* CaAgSn$_2$ in P4/nmm: r²SCAN E$_{form}$ -0.32 eV/atom
* ZnInSbTe in R3m: optPBE-vdW E$_{form}$ -0.25 eV/atom